{"formula": "a-InGaZnO4 cooled at a rate of 270 × 10¹² K/s", "case": "H atom (neighbours Zn at 1.70 Å (which has 4 O); nearest O at 2.33 and 2.37 Å) with the most spin in its sphere at interstitial H (charge 0; as H on metal; nearest metals Zn at 1.7 Å, Ga at 2.4 Å, Zn at 2.5 Å, Ga at 2.8 Å and In at 3.0 Å)", "xc": "HSE06 on r²SCAN geometries", "remark": "a learned potential made the glass; the structure isn't a minimum in HSE06; this form is never the stable one in HSE06", "Fermi contact term of the ¹H hyperfine interaction [MHz]": 980, "smallest-magnitude eigenvalue of the ¹H hyperfine matrix [MHz]": 976, "principal hyperfine parameter Aii of ¹H (second largest in magnitude) [MHz]": 981, "principal value of A(¹H) with the largest magnitude [MHz]": 982}
{"formula": "amorphous SiO2 with 4.1 OH per nm²", "case": "reaction C5H9O2* + H2O → tBuCOOH + OH* at a full inhibitor layer of pivalic acid (bound by tBuCOOH + OH* → C5H9O2* + H2O; 2.8 per nm²), 1.45 nm² cell, gas at 10 Pa", "xc": "transition-state theory on optB88-vdW//r²SCAN+rVV10", "remark": "r2SCAN+rVV10 missed its lab check on layers' densities and losses; a higher saddle may lie on the way; one patch of a glass that a learned potential made; the slab has a lower form", "Arrhenius activation energy at 250 °C, relative to the adsorbed state [eV]": 0.77, "log10 of the rate constant from the adsorbed state in s⁻¹ at 250 °C": 3.1, "log10 of the reverse rate constant in s⁻¹ at 250 °C": 5.5, "log10 of the reaction probability at 250 °C": -7.2}
{"formula": "o-HfO2", "sg": "Pca21, orthorhombic", "case": "W dopant on a Hf site", "xc": "r²SCAN", "Bader charge on W for defect charge state q = +2 [e]": 3.15, "Bader charge on W for defect charge state q = +1 [e]": 2.83, "Bader charge on W for defect charge state q = 0 [e]": 2.45, "Bader charge on W for defect charge state q = -1 [e]": 2.02, "Bader charge on W for defect charge state q = -2 [e]": 1.64, "Bader charge on W for defect charge state q = -3 [e]": 1.24}
{"formula": "α-quartz GeO2", "sg": "P3121", "case": "vacancy of O next to interstitial H, in its lowest form at each charge", "xc": "HSE", "remark": "not checked against measurements", "(1+/1−) level relative to the valence band maximum [eV]": 4.70, "pressure coefficient of the (+1/-1) charge transition level with respect to the valence band edge [meV/GPa]": -3, "pressure coefficient of the energy separation from the (+1/-1) level up to the CBM [meV/GPa]": 59}